Calculated properties

[r2SCAN+rVV10] adsorbate-free Ir(111), surface Ir atom (bonded to 9 Ir, and to O of the adsorbate; 0.1 Å above the adsorbate-free surface's top heavy atom; one of 3 alike) beside intact adsorbed Ti(OiPr)4, coverage 0.63 × 10¹⁴ cm⁻²: shortest bond length Ir-Ir = 2.69 Å, longest bond length Ir-Ir = 2.81 Å, bond length Ir-O (to the adsorbate) = 2.18 Å